First-principles data

the gas-phase dissociative electron attachment e⁻ + CrO2Cl → CrOCl⁻ + O / B2GP-PLYP-D3(BJ)//ωB97X-D3(BJ) (remark: not checked against measurements; the double hybrid and the other functionals disagree; spin-contaminated) / thermochemical onset at 0 K 1.51 eV
gas-phase reaction SiH2F2 → SiHF + HF / transition-state theory on ωB97M(2)//PBE0-D3(BJ) with Lindemann falloff (remark: the same calculation in ωB97M-V missed its lab check on main-group rates) / base-10 logarithm of the reaction rate constant in s⁻¹ at 300 °C in N2 at 100 Pa -20.4
gas-phase reaction Al(C2H5)2(dmap) → Al(CH3NCH2CH(CH3)O)(C2H5)2 + CH3, dmap: 1-dimethylamino-2-propoxide / PBE0-D3(BJ) (remark: not checked against measurements) / reaction enthalpy ΔrH at T = 298 K 307.8 kJ mol⁻¹ / ΔrS(298 K, 1 bar) 195 J/(mol K)
a-SiN:H with 20 at.% H (Si44N62H26 model), reaction Si-H + H2O → Si-OH + H2 of one molecule with one Si-H bond, one representative site, reacting bond 1.48 Å, attacked Si coordinated by H (1.48 Å) and 3 N (1.74, 1.75, 1.78 Å), leaving H by 1 Si / r2SCAN on r2SCAN+rVV10 geometries (remark: not checked against measurements; the glass is a bond-switching model) / ΔE(free molecule + empty glass → pre-reaction complex) -0.50 eV
B2 LiTl / r2SCAN + Boltzmann transport with electron-phonon scattering (remark: this method missed its lab check on Hall coefficients for a constant mean free path; may not be converged; the phonons aren't converged) / ordinary Hall coefficient R0 in the weak-field limit at 295 K (negative for electron-like carriers) -0.101 ×10⁻¹⁰ m³/C / lattice-scattering-limited Hall mobility at 295 K 0.84 cm2/V·s
TiSi2(001) (Strukturbericht C54, clean surface), surface Si atom (bonded to 2 Si and 4 Ti, and to Co of the adsorbate; level with the adsorbate-free surface's top heavy atom; one of 2 alike) beside intact adsorbed CoCp2, θ = 0.64 nm⁻² / PBEsol ΔSCF on r2SCAN+rVV10 geometries (remark: its lab check passed, but had no case like this; the thin slab distorts; the surface is metastable, as it has a lower form; partly dissociated, with a bond stretched by over 18%) / Si 2p3/2 XPS peak position on a Fermi-referenced binding-energy scale calibrated with one measured line 99.27 eV / Si 2p3/2 BE shift from the substrate signal 0.11 eV
amorphous phosphosilicate with a 1:8 phosphorus-to-silicon atom ratio (represented by Si32P4O74), reaction P-O + HF → P-F + H-O of one molecule with one P-O bond, in the pre-reaction complex at a representative 1.55 Å P–O bond, attacked P coordinated by 4 O, leaving O by 1 P and 1 Si at 147° to the bond / r2SCAN+rVV10 (remark: the glass is a bond-switching model) / r(P_attacked–O_leaving) 1.54 Å / r(P_attacked–F_molecule) 3.06 Å / separation of the migrating hydrogen from the molecule-derived fluorine 1.03 Å / O(leaving)–H(transferred) distance 3.59 Å
CC(O)O adsorbed on the Ru (10-15) facet / rev-vdW-DF2 (remark: this method missed its lab check) / formation energy (gas-phase references: CH4, H2O, H2) 1.75 eV